DFT results

With DD-RSH-CAM, we obtain for a hydrogen dopant on an oxygen site in ferroelectric orthorhombic ZrO₂ (4a site, nearest neighbours 3 Zr + 1 O, d_avg = 2.23 Å) (remark: this charge state isn't settled) a shortest H–Zr separation, defect charge -2 of 2.01 Å, an off-center displacement of H (charge state -2) of 0.43 Å, a shortest H–Zr separation, defect charge -3 of 2.00 Å and an off-center displacement of H (charge state -3) of 0.44 Å.

Calculations on H on O's site in PbZrO3 (space group Pbam) (on the 4g site with 2 Zr + 1 Pb neighbours at a mean 2.21 Å) with r2SCAN yield a shortest H–Zr separation, defect charge +1 of 2.21 Å, an off-center displacement of H (charge state +1) of 0.01 Å, a shortest H–Zr separation, defect charge -1 of 2.15 Å and an off-center displacement of H (charge state -1) of 1.17 Å.